formula  space group  functional  3d-projected electron count per Ni site in the occupied bands  occupied Ni 3d band centre relative to E_F [eV]  3p-projected electron count per Al site in the occupied bands  occupied Al 3p band centre relative to E_F [eV]  3p-projected electron count per Si site in the occupied bands  occupied Si 3p band centre relative to E_F [eV]
AlNi3Si2  P-3m1, trigonal  DFT (r2SCAN)  8.9  -3.04  2.4  -5.93  3.0  -5.67